Simulation summary

| Formula | Functional | Remark | Enthalpy of reaction at 298 K [kJ mol⁻¹] |
|---|---|---|---|
| gas-phase reaction CdMe2 + NH3 → CdMe(NH2) + CH4 | ωB97M(2)//PBE0-D3(BJ) | not checked against measurements | -21.4 |